Calculated properties

compound	system	method	remark	result
amorphous 1:3:2 indium-gallium-zinc oxide	Zn atom (bonded to 4 O; to 5 O without the defect; 2.21 Å from the defect) at an O vacancy holding two H (charge +2; as one H on metal and a hydroxyl; the missing O was bonded to 1 Ga and 3 Zn; nearest metals Ga at 1.7 Å, Zn at 2.1 Å, Zn at 2.2 Å, Zn at 2.7 Å and Ga at 3.0 Å)	HSE06 on r2SCAN geometries	such values missed their lab check; a learned potential made the glass; includes a lasting rearrangement of the glass; the sign means little, as η is near 1	⁶⁷Zn quadrupolar coupling constant C_Q 25.5 MHz
amorphous 3:1:2 indium-gallium-zinc oxide	Zn atom (neighbours O at 1.93, 1.95 and 2.04 Å; H at 1.63 Å; nearest metal Zn at 2.88 Å; 1.63 Å from the defect) at an O vacancy holding one H (charge -1; as H on metal; the missing O was bonded to 2 In, 1 Ga and 1 Zn; nearest metals Zn at 1.9 Å, Ga at 2.0 Å, In at 2.1 Å, In at 2.4 Å and Ga at 3.4 Å)	r2SCAN	such values missed their lab check; a learned potential made the glass; it may ionize in a larger cell; metals trap two of the electrons, and in HSE06 such forms are almost never as stable as charge +1	⁶⁷Zn quadrupolar coupling constant C_Q 14.9 MHz; quadrupolar asymmetry parameter η_Q 0.44
a-InGaZnO4 at a low density of 5.53 g/cm³	Zn atom (bonded to 4 O at 1.92 to 2.19 Å), defect-free, quenched sample 8	r2SCAN with semicore states	such values missed their lab check; a learned potential made the glass	⁶⁷Zn quadrupolar coupling constant C_Q 48.2 MHz
amorphous ternary oxide containing gallium and zinc in a mole ratio of 5 to 1	Zn atom (bonded to 5 O; 3.57 Å from the defect) at interstitial H (charge -1; as H on metal; nearest metals Ga at 1.6 Å, Ga at 2.5 Å, Ga at 2.8 Å, Ga at 3.0 Å and Ga at 3.3 Å)	LAK on r2SCAN geometries	such values missed their lab check; a learned potential made the glass; usually not the lowest form at this charge	⁶⁷Zn quadrupolar coupling constant C_Q -8.8 MHz
amorphous ternary oxide containing indium and zinc in a mole ratio of 1 to 5	Zn atom (bonded to 3 O and 1 H; to 4 O without the defect; 1.71 Å from the defect) at interstitial H (charge -1; as H on metal; nearest metals Zn at 1.6 Å, Zn at 1.7 Å, Zn at 2.4 Å, Zn at 2.6 Å and Zn at 3.1 Å)	LAK on r2SCAN geometries	such values missed their lab check; a learned potential made the glass; usually not the lowest form at this charge	⁶⁷Zn quadrupolar coupling constant C_Q 35.1 MHz
amorphous ternary oxide containing indium and zinc in a mole ratio of 1 to 1	Zn atom (bonded to 4 O; 3.30 Å from the defect) at an O vacancy holding one H (charge +1; as H on metal; the missing O was bonded to 1 In and 3 Zn; nearest metals Zn at 1.9 Å, Zn at 2.0 Å, Zn at 2.1 Å, Zn at 2.7 Å and In at 3.0 Å)	LAK on r2SCAN geometries	such values missed their lab check; a learned potential made the glass; includes a lasting rearrangement of the glass; the sign means little, as η is near 1	⁶⁷Zn quadrupolar coupling constant C_Q -17.5 MHz
amorphous In-Ga-Zn oxide (In:Ga:Zn = 2:2:1)	Zn atom (bonded to 4 O at 1.91 to 2.08 Å) (the 2nd highest in coupling of 3 such), defect-free, quenched sample 1	LAK on r2SCAN geometries	such values missed their lab check; a learned potential made the glass; the sign means little, as η is near 1	⁶⁷Zn quadrupolar coupling constant C_Q -22.7 MHz
amorphous In-Ga-Zn oxide (In:Ga:Zn = 1:2:1)	Zn atom (bonded to 4 O; 3.04 Å from the defect) at an O vacancy holding one H (charge -1; as H on metal; the missing O was bonded to 3 Ga; nearest metals Ga at 1.4 Å, Zn at 2.0 Å, Ga at 2.3 Å, Zn at 3.0 Å and Ga at 3.2 Å)	LAK on r2SCAN geometries	such values missed their lab check; a learned potential made the glass; metals trap two of the electrons, and in HSE06 such forms are almost never as stable as charge +1	⁶⁷Zn quadrupolar coupling constant C_Q -20.1 MHz
amorphous ternary oxide containing indium and zinc in a mole ratio of 1 to 3	Zn atom (bonded to 4 O; 3.85 Å from the defect) at an O vacancy (charge +2; the missing O was bonded to 1 In and 3 Zn; nearest metals Zn at 2.0 Å, Zn at 2.3 Å, In at 2.6 Å, Zn at 2.7 Å and Zn at 3.3 Å)	LAK on r2SCAN geometries	such values missed their lab check; a learned potential made the glass; the sign means little, as η is near 1	⁶⁷Zn quadrupolar coupling constant C_Q 15.6 MHz
amorphous 5:1:3 indium-gallium-zinc oxide	Zn atom (bonded to 4 O; 3.53 Å from the defect) at an O vacancy (charge 0; the missing O was bonded to 1 Ga and 2 Zn; nearest metals Ga at 1.6 Å, Zn at 1.7 Å, Zn at 1.8 Å, In at 3.0 Å and Ga at 3.4 Å)	r2SCAN	such values missed their lab check; a learned potential made the glass	⁶⁷Zn quadrupolar coupling constant C_Q 40.6 MHz; quadrupolar asymmetry parameter η_Q 0.42
amorphous 5:1:6 indium-gallium-zinc oxide	Zn atom (bonded to 3 O; to 4 O without the defect; 3.64 Å from the defect) at interstitial H (charge -1; as H on metal; nearest metals Zn at 1.7 Å, In at 2.0 Å, In at 2.8 Å, In at 3.0 Å and Zn at 3.1 Å)	r2SCAN	such values missed their lab check; a learned potential made the glass; usually not the lowest form at this charge	⁶⁷Zn quadrupolar coupling constant C_Q 44.5 MHz; quadrupolar asymmetry parameter η_Q 0.59
amorphous 3:1:1 indium-gallium-zinc oxide	Zn atom (bonded to 4 O; to 5 O without the defect; 2.28 Å from the defect) at an O vacancy (charge +2; the missing O was bonded to 2 In and 2 Zn; nearest metals In at 2.0 Å, Zn at 2.3 Å, Zn at 2.3 Å, In at 3.0 Å and Zn at 3.4 Å)	LAK on r2SCAN geometries	such values missed their lab check; a learned potential made the glass; includes a lasting rearrangement of the glass	⁶⁷Zn quadrupolar coupling constant C_Q 21.6 MHz
amorphous ternary oxide containing gallium and zinc in a mole ratio of 1 to 1	Zn atom (bonded to 5 O at 1.99 to 2.27 Å), defect-free, quenched sample 1	r2SCAN with semicore states	such values missed their lab check; a learned potential made the glass	⁶⁷Zn quadrupolar coupling constant C_Q 20.0 MHz
amorphous In-Ga-Zn oxide (In:Ga:Zn = 4:1:1)	Zn atom (bonded to 3 O; to 4 O without the defect; 2.27 Å from the defect) at an O vacancy (charge 0; the missing O was bonded to 3 In and 1 Zn; nearest metals In at 1.7 Å, In at 2.1 Å, Zn at 2.3 Å, In at 2.4 Å and Zn at 3.3 Å)	LAK on r2SCAN geometries	such values missed their lab check; a learned potential made the glass; it may ionize in a larger cell	⁶⁷Zn quadrupolar coupling constant C_Q 39.6 MHz
amorphous In-Ga-Zn oxide (In:Ga:Zn = 2:1:1)	Zn atom (bonded to 4 O at 1.94 to 2.17 Å), defect-free, quenched sample 1	LAK on r2SCAN geometries	such values missed their lab check; a learned potential made the glass	⁶⁷Zn quadrupolar coupling constant C_Q 23.7 MHz
amorphous 1:1:2 indium-gallium-zinc oxide	Zn atom (bonded to 4 O; 3.65 Å from the defect) at interstitial H (charge +1; as a hydroxyl; nearest metals Zn at 2.4 Å, Zn at 2.6 Å, Zn at 2.9 Å, In at 2.9 Å and In at 3.4 Å)	LAK on r2SCAN geometries	such values missed their lab check; a learned potential made the glass	⁶⁷Zn quadrupolar coupling constant C_Q 17.6 MHz
amorphous 1:3:6 indium-gallium-zinc oxide	Zn atom (bonded to 4 O; to 5 O without the defect; 2.25 Å from the defect) at an O vacancy holding one H (charge +1; as H on metal; the missing O was bonded to 2 Ga and 1 Zn; nearest metals Ga at 1.8 Å, Zn at 2.3 Å, Ga at 2.3 Å, Zn at 3.1 Å and Ga at 3.1 Å)	LAK on r2SCAN geometries	such values missed their lab check; a learned potential made the glass	⁶⁷Zn quadrupolar coupling constant C_Q 22.3 MHz
amorphous Ga-Zn oxide (Ga:Zn = 1:2)	Zn atom (bonded to 4 O; 3.68 Å from the defect) at an O vacancy holding two H (charge 0; as two H on metals; the missing O was bonded to 1 Ga and 3 Zn; nearest metals Zn at 1.6 Å, Ga at 1.9 Å, Zn at 1.9 Å, Zn at 3.0 Å and Zn at 3.2 Å)	r2SCAN	such values missed their lab check; a learned potential made the glass	⁶⁷Zn quadrupolar coupling constant C_Q 10.1 MHz; quadrupolar asymmetry parameter η_Q 0.32
amorphous 2:1:2 indium-gallium-zinc oxide	Zn atom (bonded to 4 O at 1.87 to 2.16 Å), defect-free, quenched sample 4	r2SCAN with semicore states	such values missed their lab check; a learned potential made the glass; the sign means little, as η is near 1	⁶⁷Zn quadrupolar coupling constant C_Q -27.5 MHz
amorphous ternary oxide containing gallium and zinc in a mole ratio of 1 to 5	Zn atom (bonded to 4 O; 3.64 Å from the defect) at an O vacancy (charge 0; the missing O was bonded to 2 Ga and 1 Zn; nearest metals Ga at 1.4 Å, Ga at 1.6 Å, Zn at 1.7 Å, Zn at 3.3 Å and Zn at 3.4 Å)	LAK on r2SCAN geometries	such values missed their lab check; a learned potential made the glass	⁶⁷Zn quadrupolar coupling constant C_Q 22.0 MHz
amorphous 2:1:3 indium-gallium-zinc oxide	Zn atom (bonded to 4 O; to 5 O without the defect; 3.89 Å from the defect) at an O vacancy holding one H (charge +1; as H on metal; the missing O was bonded to 1 In and 2 Zn; nearest metals Zn at 2.0 Å, Zn at 2.2 Å, In at 2.5 Å, Zn at 3.0 Å and In at 3.1 Å)	LAK on r2SCAN geometries	such values missed their lab check; a learned potential made the glass	⁶⁷Zn quadrupolar coupling constant C_Q -17.5 MHz
amorphous ternary oxide containing indium and zinc in a mole ratio of 1 to 2	Zn atom (neighbours O at 1.92, 1.96 and 2.06 Å; H at 1.63 Å; nearest metal Zn at 2.91 Å; 1.63 Å from the defect) at interstitial H (charge -1; as H on metal; nearest metals Zn at 1.6 Å, Zn at 1.8 Å, Zn at 2.3 Å, Zn at 3.1 Å and In at 3.3 Å)	r2SCAN	such values missed their lab check; a learned potential made the glass; usually not the lowest form at this charge; includes a lasting rearrangement of the glass	⁶⁷Zn quadrupolar coupling constant C_Q 24.0 MHz; quadrupolar asymmetry parameter η_Q 0.19
amorphous 10:1:1 indium-gallium-zinc oxide	Zn atom (bonded to 4 O at 1.91 to 2.13 Å), defect-free, quenched sample 1	LAK on r2SCAN geometries	such values missed their lab check; a learned potential made the glass	⁶⁷Zn quadrupolar coupling constant C_Q 29.1 MHz
amorphous Ga-Zn oxide (Ga:Zn = 2:1)	Zn atom (bonded to 4 O; 3.70 Å from the defect) at interstitial H (charge -1; as H on metal; nearest metals Ga at 1.6 Å, Ga at 2.1 Å, Ga at 2.9 Å, Zn at 3.1 Å and Zn at 3.2 Å)	r2SCAN	such values missed their lab check; a learned potential made the glass; usually not the lowest form at this charge; includes a lasting rearrangement of the glass	⁶⁷Zn quadrupolar coupling constant C_Q -23.9 MHz; quadrupolar asymmetry parameter η_Q 0.24
amorphous 1:1:4 indium-gallium-zinc oxide	Zn atom (bonded to 4 O; 3.78 Å from the defect) at an O vacancy holding one H (charge -1; as H on metal; the missing O was bonded to 1 Ga and 2 Zn; nearest metals Zn at 1.6 Å, Zn at 1.7 Å, Zn at 2.1 Å, Zn at 2.2 Å and Zn at 3.3 Å)	HSE06 on r2SCAN geometries	such values missed their lab check; a learned potential made the glass; it may ionize in a larger cell; metals trap two of the electrons, and in HSE06 such forms are almost never as stable as charge +1; includes a lasting rearrangement of the glass	⁶⁷Zn quadrupolar coupling constant C_Q -22.6 MHz